gaseous MoS2⁻, quartet, anion of: molybdenum disulfide | PBE0-D3(BJ)//ωB97X-D3(BJ) (remark: the doublet is spin-contaminated, so the true gap may differ much) | electronic energy of the doublet relative to the quartet 0.62 eV
gaseous Zr(SH), name: (sulfanyl)zirconium | B2GP-PLYP-D3(BJ)//ωB97X-D3(BJ) (remark: the doublet is spin-contaminated, so the true gap may differ much; a ground state's spin is unsure; the neutral has a lower form) | electronic energy of the doublet relative to the quartet 0.05 eV
gaseous Re(O)Me⁻, quartet, anion of: methyloxorhenium | B2GP-PLYP-D3(BJ)//ωB97X-D3(BJ) (remark: a ground state's spin is unsure) | electronic energy of the doublet relative to the quartet -0.04 eV
gaseous RhOBr⁻, quartet, anion of: bromooxorhodium | ωB97M-V//ωB97X-D3(BJ) (remark: the doublet is spin-contaminated, so the true gap may differ much) | electronic energy of the doublet relative to the quartet 0.35 eV
gaseous ZrCpMe⁻, quartet, anion of: (cyclopentadienyl)(methyl)zirconium | r2SCAN-D4//ωB97X-D3(BJ) (remark: a ground state's spin is unsure) | electronic energy of the doublet relative to the quartet 0.08 eV
gaseous Mo(OH)3, name: trihydroxomolybdenum | ωB97M-V//ωB97X-D3(BJ) (remark: the doublet is spin-contaminated, so the true gap may differ much) | electronic energy of the doublet relative to the quartet 0.56 eV
gaseous MoCp(allyl)⁺, quartet, cation of: (allyl)(cyclopentadienyl)molybdenum | ωB97M-V//ωB97X-D3(BJ) (remark: a ground state's spin is unsure) | electronic energy of the doublet relative to the quartet 0.04 eV
gaseous IrCp⁻, quartet, anion of: (cyclopentadienyl)iridium | PBE0-D3(BJ)//ωB97X-D3(BJ) | electronic energy of the doublet relative to the quartet 0.51 eV
gaseous CoCp(OH2)⁺, quartet, cation of: aqua(cyclopentadienyl)cobalt | PBE0-D3(BJ)//ωB97X-D3(BJ) (remark: the doublet is spin-contaminated, so the true gap may differ much) | electronic energy of the doublet relative to the quartet 0.55 eV
gaseous CoCp⁻, quartet, anion of: (cyclopentadienyl)cobalt | ωB97M-V//ωB97X-D3(BJ) (remark: the doublet is spin-contaminated, so the true gap may differ much; a structure keeps a stray imaginary mode) | electronic energy of the doublet relative to the quartet 0.15 eV
gaseous WCl(NH2)⁺, quartet, cation of: amidochlorotungsten | ωB97M-V//ωB97X-D3(BJ) (remark: the doublet is spin-contaminated, so the true gap may differ much) | electronic energy of the doublet relative to the quartet 0.50 eV
gaseous MnBr(CO)2⁻, quartet, anion of: bromodicarbonylmanganese | PBE0-D3(BJ)//ωB97X-D3(BJ) (remark: the doublet is spin-contaminated, so the true gap may differ much; a ground state's spin is unsure) | electronic energy of the doublet relative to the quartet 0.36 eV
gaseous WCp(CO)2, name: dicarbonyl(cyclopentadienyl)tungsten | r2SCAN-D4//ωB97X-D3(BJ) (remark: a ground state's spin is unsure) | electronic energy of the doublet relative to the quartet -0.02 eV
gaseous Ti(NEtMe), name: (ethylmethylamido)titanium | r2SCAN-D4//ωB97X-D3(BJ) (remark: the doublet is spin-contaminated, so the true gap may differ much; a ground state's spin is unsure) | electronic energy of the doublet relative to the quartet 0.42 eV
gaseous RhCl2, name: rhodium dichloride | B2GP-PLYP-D3(BJ)//ωB97X-D3(BJ) (remark: the doublet is spin-contaminated, so the true gap may differ much) | electronic energy of the doublet relative to the quartet 0.36 eV
gaseous RuOI, name: iodooxoruthenium | B2GP-PLYP-D3(BJ)//ωB97X-D3(BJ) (remark: the doublet is spin-contaminated, so the true gap may differ much; a ground state's spin is unsure) | electronic energy of the doublet relative to the quartet 0.10 eV
gaseous Ru(NH2)2⁻, quartet, anion of: diamidoruthenium | ωB97M-V//ωB97X-D3(BJ) (remark: a structure keeps a stray imaginary mode) | electronic energy of the doublet relative to the quartet 0.27 eV
gaseous MoCpCl⁺, quartet, cation of: chloro(cyclopentadienyl)molybdenum | ωB97M-V//ωB97X-D3(BJ) (remark: the doublet is spin-contaminated, so the true gap may differ much) | electronic energy of the doublet relative to the quartet 0.50 eV
gaseous Co(NH2)⁺, quartet, cation of: amidocobalt | B2GP-PLYP-D3(BJ)//ωB97X-D3(BJ) (remark: the doublet is spin-contaminated, so the true gap may differ much) | electronic energy of the doublet relative to the quartet 0.30 eV
gaseous FeCp(NH2)⁺, quartet, cation of: amido(cyclopentadienyl)iron | ωB97M-V//ωB97X-D3(BJ) (remark: a structure keeps a stray imaginary mode) | electronic energy of the doublet relative to the quartet 0.17 eV | electronic energy of the sextet relative to the quartet 0.26 eV
gaseous IrF2Cl⁺, quartet, cation of: chlorodifluoroiridium | B2GP-PLYP-D3(BJ)//ωB97X-D3(BJ) (remark: a ground state's spin is unsure) | electronic energy of the doublet relative to the quartet 0.05 eV
gaseous Co(MeCp)⁺, quartet, cation of: (methylcyclopentadienyl)cobalt | PBE0-D3(BJ)//ωB97X-D3(BJ) (remark: the doublet is spin-contaminated, so the true gap may differ much) | electronic energy of the doublet relative to the quartet 0.45 eV
gaseous WCpH2, name: (cyclopentadienyl)dihydridotungsten | PBE0-D3(BJ)//ωB97X-D3(BJ) (remark: a ground state's spin is unsure) | electronic energy of the doublet relative to the quartet 0.06 eV
gaseous Ni(OMe)2⁺, quartet, cation of: dimethoxonickel | PBE0-D3(BJ)//ωB97X-D3(BJ) (remark: the doublet is spin-contaminated, so the true gap may differ much; a ground state's spin is unsure) | electronic energy of the doublet relative to the quartet 0.14 eV